DFT results

Si(111) slab with a single F atom adsorbed on every top-layer atom, band of the Si-F stretch of F bonded to Si (one mode per cell), 1.2 nm² supercell by r2SCAN+rVV10 (remark: an idealized termination) => ⟨d⟩ of the stretching bonds 1.604 Å, longitudinal Cartesian force constant between the bonded atoms 29.3 eV/Å²
α-cristobalite SiO2(101) surface with 4.9 single silanol groups per nm², band of the Si-H stretch of SiH3 bonded to O (the higher in wavenumber of 2 such; 2 modes per cell) at the reacting site before the step O-SiH3* + H2O → O-SiH2(OH)* + H2 (earlier: SiH3(NiPr2) binds at O-H and loses NiPr2 as HNiPr2), 1.6 nm² supercell by r2SCAN+rVV10 => ⟨d⟩ of the stretching bonds 1.479 Å, longitudinal Cartesian force constant between the bonded atoms 17.0 eV/Å²